{"compound": "SiMe4 adsorbed on α-cristobalite SiO2(101) with 2.4 OSiMe3 and 2.4 OH per nm²", "system": "molecular adsorption, coverage 0.61 nm⁻²", "method": "HSE06-D3//r2SCAN+rVV10", "remark": "not checked against measurements; distant slab atoms move, so it may depend on the cell's size; one of several forms of this termination", "adsorption energy, defined as E(adsorbate/surface) − E(surface) − E(free adsorbate) [eV]": -0.41}
{"compound": "C2H2 adsorbed on Ru(0001) precovered with 3.9 O per nm²", "system": "1.02 nm² cell", "method": "RPBE//rev-vdW-DF2", "remark": "the same calculation in rev-vdW-DF2 missed its lab check on clean surfaces", "energy of adsorption (negative = exothermic) [eV]": -1.88, "coverage-induced change in adsorption energy from the clean surface (positive if weaker) [eV]": 0.54}
{"compound": "W(CO)6 adsorbed on Si0.5Ge0.5(100), with OH on each dimer's Si and H on its Ge, on alternate sides of the row", "system": "coverage 0.82 per nm², intact", "method": "RPBE-D3//r2SCAN+rVV10", "remark": "not checked against measurements; one random arrangement of the alloy", "adsorption energy, defined as E(adsorbate/surface) − E(surface) − E(free adsorbate) [eV]": -0.56}
{"compound": "HfCl4 on Si(110) whose top Si atoms each carry one H", "system": "molecular adsorption, coverage 0.80 nm⁻²", "method": "r2SCAN+rVV10", "remark": "not checked against measurements", "adsorption energy, defined as E(adsorbate/surface) − E(surface) − E(free adsorbate) [eV]": -0.37}
{"compound": "CH3CH2CH3 adsorbed on Si-terminated C49-TiSi2(021) (axes a < c < b)", "method": "optB88-vdW//rev-vdW-DF2", "remark": "the same calculation in rev-vdW-DF2 missed its lab check", "energy of adsorption (negative = exothermic) [eV]": -0.35, "E_form using CH4 gas and H2 gas as references [eV]": 0.98}
{"compound": "butane adsorbed on hydroxylated α-Al2O3(0001), with 15.3 bridging OH per nm²", "system": "molecular adsorption, coverage 0.73 nm⁻²", "method": "HSE06-D3//r2SCAN+rVV10", "remark": "not checked against measurements", "adsorption energy, defined as E(adsorbate/surface) − E(surface) − E(free adsorbate) [eV]": -0.46}
{"compound": "hydroxylated monoclinic HfO2(-111) (2.3 terminal OH and 2.3 bridging OH per nm²) with adsorbed O3", "system": "molecular adsorption, coverage 0.76 nm⁻²", "method": "rev-vdW-DF2//r2SCAN+rVV10", "remark": "not checked against measurements", "adsorption energy, defined as E(adsorbate/surface) − E(surface) − E(free adsorbate) [eV]": -0.79}
{"compound": "MoOCl4 adsorbed on bare α-MoO3(010)", "system": "coverage 0.77 per nm², intact", "method": "RPBE-D3//r2SCAN+rVV10", "remark": "not checked against measurements", "adsorption energy, defined as E(adsorbate/surface) − E(surface) − E(free adsorbate) [eV]": -0.56}
{"compound": "HfCl4 on an otherwise clean Co(0001) surface", "system": "molecular adsorption, coverage 1.19 nm⁻²", "method": "rev-vdW-DF2", "remark": "the same calculation in r2SCAN+rVV10 missed its lab check", "adsorption energy, defined as E(adsorbate/surface) − E(surface) − E(free adsorbate) [eV]": -1.90}
{"compound": "HCl on bare La2O3(0001) in its hexagonal polymorph", "system": "molecular adsorption, coverage 0.83 nm⁻²", "method": "RPA@PBEsol//r2SCAN+rVV10", "remark": "not checked against measurements; at best metastable, as a reacted form is lower in r2SCAN+rVV10", "adsorption energy, defined as E(adsorbate/surface) − E(surface) − E(free adsorbate) [eV]": -0.20}
{"compound": "CH3CHNCH3 adsorbed on Al/Ni-terminated NiAl(110)", "method": "optB88-vdW//rev-vdW-DF2", "remark": "the same calculation in rev-vdW-DF2 missed its lab check", "energy of adsorption (negative = exothermic) [eV]": -1.04, "formation energy referenced to gas-phase CH4, NH3 and H2 [eV]": 2.37}
{"compound": "O3* on Ir(211)", "method": "RPBE//rev-vdW-DF2", "remark": "the same calculation in rev-vdW-DF2 missed its lab check; a stray imaginary mode, so a lower structure may lie near; some starts fell apart, so it may be short-lived", "energy of adsorption (negative = exothermic) [eV]": -2.93, "E_form using H2O gas and H2 gas as references [eV]": 5.64}
{"compound": "CoCp(CO)2 adsorbed on amorphous Si3N4 with 4.3 NH2 and 4.3 NH per nm²", "system": "molecular adsorption, coverage 0.86 nm⁻²", "method": "r2SCAN+rVV10", "remark": "not checked against measurements; one small patch, and a learned potential made the glass; the surface is metastable, as it has a lower form", "adsorption energy, defined as E(adsorbate/surface) − E(surface) − E(free adsorbate) [eV]": -0.75}
{"compound": "pyridine adsorbed on bare β-Mo2N(001)", "system": "molecular adsorption, coverage 0.69 nm⁻²", "method": "vdW-DF2", "remark": "the same calculation in r2SCAN+rVV10 missed its lab check; the surface is metastable, as it has a lower form", "adsorption energy, defined as E(adsorbate/surface) − E(surface) − E(free adsorbate) [eV]": -1.47}
{"compound": "acetone adsorbed on bare TiN(100)", "system": "molecular adsorption, coverage 0.86 nm⁻²", "method": "rev-vdW-DF2", "remark": "the same calculation in r2SCAN+rVV10 missed its lab check", "adsorption energy, defined as E(adsorbate/surface) − E(surface) − E(free adsorbate) [eV]": -0.96}
{"compound": "SiH3N(CH3)2 adsorbed on Si-terminated Mo5Si3(110)", "method": "rev-vdW-DF2", "remark": "this method missed its lab check; some starts fell apart, so it may be short-lived", "energy of adsorption (negative = exothermic) [eV]": -1.50, "energy of formation from CH4(g), NH3(g), SiH4(g) and H2(g) [eV]": 0.13}
{"compound": "MoO2 on Mo(110) with 16.9 preadsorbed Si atoms per nm²", "system": "lateral cell area: 1.12 nm²", "method": "RPBE//rev-vdW-DF2", "remark": "the same calculation in rev-vdW-DF2 missed its lab check on clean surfaces", "energy of adsorption (negative = exothermic) [eV]": -3.85}
{"compound": "PH3 adsorbed on hydroxylated wurtzite ZnO(0001), with 5.6 bridging OH per nm²", "system": "coverage 0.92 per nm², intact", "method": "r2SCAN+rVV10", "remark": "not checked against measurements; the slab has an unscreened polarization field; a bond of the surface opens", "adsorption energy, defined as E(adsorbate/surface) − E(surface) − E(free adsorbate) [eV]": -0.49}
{"compound": "clean InAs(110) with adsorbed NH3", "system": "molecular adsorption, coverage 0.64 nm⁻²", "method": "rev-vdW-DF2//r2SCAN+rVV10", "remark": "the same calculation in r2SCAN+rVV10 missed its lab check", "adsorption energy, defined as E(adsorbate/surface) − E(surface) − E(free adsorbate) [eV]": -0.99}
{"compound": "CF2 adsorbed on bare W(110)", "system": "coverage 0.88 per nm², intact", "method": "r2SCAN+rVV10", "remark": "this method missed its lab check; at best metastable, as a reacted form is lower in r2SCAN+rVV10", "adsorption energy, defined as E(adsorbate/surface) − E(surface) − E(free adsorbate) [eV]": -2.79}
{"compound": "adsorbed HI on the silicon-terminated (210) surface of HfSi (indexed with b < c < a)", "method": "optB88-vdW//rev-vdW-DF2", "remark": "the same calculation in rev-vdW-DF2 missed its lab check", "energy of adsorption (negative = exothermic) [eV]": -0.76}
{"compound": "Ni(dmap)2 adsorbed on Ni-terminated δ-Ni2Si(100) (axes b < a < c) precovered with 5.1 I per nm²", "system": "1.57 nm² cell, dmap: 1-dimethylamino-2-propoxide", "method": "optB88-vdW//rev-vdW-DF2", "remark": "the same calculation in rev-vdW-DF2 missed its lab check on clean surfaces", "energy of adsorption (negative = exothermic) [eV]": -1.43}
{"compound": "SiH2Cl2/anatase-TiO2(101), clean surface", "system": "molecular adsorption, coverage 0.86 nm⁻²", "method": "rev-vdW-DF2//r2SCAN+rVV10", "remark": "not checked against measurements; at best metastable, as a reacted form is lower in r2SCAN+rVV10", "adsorption energy, defined as E(adsorbate/surface) − E(surface) − E(free adsorbate) [eV]": -0.59}
{"compound": "clean InP(110) with adsorbed HBr", "system": "molecular adsorption, coverage 0.68 nm⁻²", "method": "RPBE-D3//r2SCAN+rVV10", "remark": "the same calculation in r2SCAN+rVV10 missed its lab check; at best metastable, as a reacted form is lower in r2SCAN+rVV10", "adsorption energy, defined as E(adsorbate/surface) − E(surface) − E(free adsorbate) [eV]": -0.32}
{"compound": "MoO2I adsorbed on Si-terminated Mo3Si(110)", "method": "optB88-vdW//rev-vdW-DF2", "remark": "the same calculation in rev-vdW-DF2 missed its lab check", "energy of adsorption (negative = exothermic) [eV]": -4.65, "formation energy relative to Mo(s), HI(g), H2O(g) and H2(g) [eV]": -3.21}
{"compound": "HCl-adsorbed hydroxylated bixbyite Y2O3 (111) surface, 3.1 bridging OH groups/nm²", "system": "molecular adsorption, coverage 0.52 nm⁻²", "method": "rev-vdW-DF2//r2SCAN+rVV10", "remark": "not checked against measurements; at best metastable, as a reacted form is lower in r2SCAN+rVV10", "adsorption energy, defined as E(adsorbate/surface) − E(surface) − E(free adsorbate) [eV]": -0.29}